crystal, space group, case, theory, remark, result
acid dissociation [Au(C2H3N3)(H2O)]⁺ ⇌ [Au(C2H3N3)(OH)] + H⁺ in water, -, "ligand, in any protonation state: 1,2,4-triazole", ωB97M-V/SMD//B3LYP-D4 with no outer waters and a literature proton hydration energy, this method missed its lab check; the method's mean absolute error on like measurements is 4.1 log units, "dissociation constant (pKa, 25 °C) 3.5; standard Gibbs free energy of reaction at 25 °C 20.1 kJ/mol"
a Si vacancy near the interface of Al2O3 on Si(001), -, "3.0 Å into the Si from interface 2, the lower (001) face of Si against Al2O3, at a site bonded to 4 Si", TASK, one site in one model; one charge is only metastable; a nearby site is lower; a lower state of another sort isn't counted; a broken-symmetry spin state; the same calculation in HSE06 missed its lab check, thermodynamic charge-state transition energy (+1/0) from the top of the silicon valence band -0.23 eV
"amorphous Si2N2O surface bearing 1.7 NH2 groups, 3.4 OH groups and 3.4 NH groups per square nanometer", -, "etch step (*NH)(*O)SiF2 + HF(g) + HF(g) → (*NH)SiF3 + *OH + HF(g) (HF breaking the Si-O back bond, with a second HF as the proton's relay; once the site has reacted with 1 HF), at the Si that loses its 1.62 Å bond, starting from F at 1.58 and 1.60 Å, O at 1.62 Å and N at 1.68 Å, 1.18 nm² surface cell", HSE06-D3(BJ)//r²SCAN+rVV10, "not checked against measurements; a better way to the gas may need less; its edge-sharing tetrahedra may be unusually reactive; one patch of a glass that a learned potential made; one site of one small amorphous model; the surface is metastable, as it has a lower form", E_des of the gaseous product 0.62 eV
nickel thermal ALD on the Ni(111) surface by alternating NiCl2 and SiH(CH3)3 pulses, -, "doses: 10 Pa for 2 s then 100 Pa for 10 s, with 5 s purges", a mean-field microkinetic model on RPBE//rev-vdW-DF2 (worse than guessing on published processes), "this model missed its lab check; growth may be false or begin too cold, as the functionals may put it too far downhill; saturation is unsure, as dense layers rebuild the surface; no growth of Ni, with solid C favoured; not yet steady", net growth per cycle (GPC) of Ni at 100 °C 0.050 atoms/nm²
corundum (Al2O3), -, "Y_Al-Y_Al, charge +2, spin 1, about C1 symmetry, nucleus: O with 3 Al at 1.87 to 2.02 Å, with the most spin", r²SCAN on HSE06 geometries, -, e²qQ/h for ¹⁷O -9.59 MHz; Voronoi spin population of the atom 0.584 electrons
"Zr-O hydrolysis TS in water, Zr(OH)3-OZr(OH)3 cluster model of ZrO2", -, "1 further explicit water, in pure water, hydrolysis; at this point: Zr-O breaks", B3LYP-D4/C-PCM, -, d(Zr–O) for the bond to the leaving group 3.177 Å; abs(ν_imag) 103 cm^-1
the aqueous cleavage of the Sc-N bond of Sc(OH)F(H2O)-NHSc(OH)2(H2O) (a cluster model of ScN) by HF with H3O⁺, -, "3 further explicit waters, etchant at 1 mol/L, its parts already together, a path on which the metal first binds the new group", LC-ωPBE-D3(BJ)/SMD//B3LYP-D4, "this method missed its lab check; includes the metal's uptake of water; the metal may hold too few waters; forms with a further bridge, which can be much lower, were left out", "ΔGRC relative to isolated reactants (T = 25 °C) -167.3 kJ/mol; ΔG of TS1 for Sc-F bond formation at 25 °C with respect to the separate reactants -133.1 kJ/mol; relative free energy of the pre-cleavage intermediate carrying a new non-aqua ligand on the metal (25 °C, sum of isolated reactants set to zero) -196.3 kJ/mol; ΔG(separated reactants → TS2) for Sc–N bond cleavage with transfer of hydrogen at 25 °C -143.1 kJ/mol; Gibbs free energy change from the separated reactants to the product complex at 25 °C -254.0 kJ/mol"
α-cristobalite SiO2(101) with 4.9 single silanols per nm², -, "band of the Si-O stretch of OH bonded to Hf and Si (one mode per cell) at the reacting site after the step O-H* + Hf(NEtMe)4 → O-Hf(NEtMe)3* + HNEtMe, 1.6 nm² cell", rev-vdW-DF2, the product may have lower forms, bond length averaged over the stretching bonds 1.664 Å
monoclinic HfO2, -, "C_O-La_Hf, charge +2, spin 1/2, on the O site with 3 Hf at a mean 2.08 Å, about C1 symmetry, nucleus: La with 7 O at 2.23 to 2.90 Å, part of the defect, 3.22 Å from the atom with the most spin", r²SCAN on HSE06 geometries, the isotropic part lacks core polarization, isotropic HFCC for lanthanum-139 12.4 MHz; b(¹³⁹La) (A∥ = a_iso + 2b) 4.58 MHz
"SnO2(110) (rutile, fluorinated, F coverage 9.3 nm⁻²)", -, "reaction Sn(SCH3)2* + F* + CH3SH(g) → Sn(SCH3)3* + HF(g) at a top Sn atom (originally bonded to 5 O and 1 F), 1.29 nm^2 surface supercell", r²SCAN+rVV10, not checked against measurements; a state may be metastable; sensitive to the slab's thickness, ΔE_rxn for the ligand-uptake step -0.42 eV
"(001)-(2×1) surface of Ge, clean away from the reaction site", -, "reaction AlCl2* → AlCl* + Cl* (decomposition of an adsorbed fragment; the group's Cl moves to a surface Ge atom that is bonded to its site, and its Al atom bonds to a surface Ge atom that is two bonds from its site) at neighbouring atoms of two dimers in one row (Ge-AlCl2 and Ge-Cl), periodic surface cell, 2.56 nm²", r²SCAN+rVV10, "a state with two lone dangling bonds may have a lower, spin-polarized form; the surface rearranged as it relaxed", "d(Cl-Ge) of the new bond, product 2.19 Å; d(Al-Ge) of the new bond, product 2.48 Å"
amorphous gallium zinc oxide with an atomic Ga:Zn ratio of 1:5, -, "O atom (bonded to 1 Ga and 2 Zn; 3.36 Å from the defect) at an O vacancy holding one H (charge -1; as H on metal; the missing O was bonded to 4 Zn; nearest metals Zn at 1.6 Å, Zn at 1.8 Å, Zn at 1.8 Å, Zn at 2.5 Å and Zn at 3.4 Å)", HSE06 on r²SCAN geometries, "such values missed their lab check; a learned potential made the glass; metals trap two of the electrons, and in HSE06 such forms are almost never as stable as charge +1", ¹⁷O C_Q 4.56 MHz
ZnTe, F-43m, "Sb on Zn's site, charge +1, no free-carrier scattering", HSE06 (partly with r²SCAN force constants) + T-matrix and Boltzmann transport, "the same calculation in r2SCAN missed its lab check on dopants that give free carriers; the defect's scattering is probably a little low; from a small supercell, whose images affect the defect strongly", lattice thermal conductivity at 300 K for a defect concentration of 1 × 10¹⁷ cm⁻³ 17.7 W/m·K; κL at 300 K with 1 × 10¹⁸ defects/cm³ 16.1 W/m·K; phonon contribution to the thermal conductivity at 300 K with 1 × 10¹⁹ defects per cm³ 12.0 W/m·K; phononic thermal conductivity at 300 K with 1 × 10²⁰ defects per cubic centimeter 7.00 W/m·K; lattice part of the thermal conductivity at 300 K with 1 × 10²¹ defects per cm³ 2.73 W/m·K
"Si0.5Ge0.5(100)-(2×1), with one F on each dimer atom", -, "etch step (*Ge)GeF3 + HF(g) → *GeH + GeF4(g) (HF breaking the last Ge-Ge back bond; once the site has reacted with 2 F2), 1.22 nm² cell", rev-vdW-DF2//r²SCAN+rVV10, r2SCAN+rVV10 missed its lab check on barriers; one random arrangement of the alloy, E(TS) − E(adsorbed state) 1.97 eV; transition-state energy relative to the separated reactants 1.58 eV; ETS − E_products(ads) 1.49 eV
Ta3N5, Cmcm, "Mn on Ta's site, on the 8f site with 6 N neighbours at a mean 2.09 Å", DD-RSH-CAM, a lower state may be missing; a further charge may be stable; this method missed its lab check, lowest stable net charge -2 e
"Mo(110), with half a layer of O in threefold hollows (2×1), then modified (added F: 7.2 per nm²)", -, "recoil ejection of F from the surface, F atom 0.02 Å below the topmost atom, with 3 F-Mo bonds to the surface, 5.287 eV recoil along the outward surface normal, 1.12 nm² cell, 0 K, single trajectory", r²SCAN molecular dynamics, -, pull-back force on F at 7.6 fs 2.97 eV/Å; pull-back force on F at 16.56 fs 2.55 eV/Å; pull-back force on F at 25.85 fs 1.82 eV/Å; pull-back force on F at 39.94 fs 0.74 eV/Å; pull-back force on F at 56.84 fs 0.29 eV/Å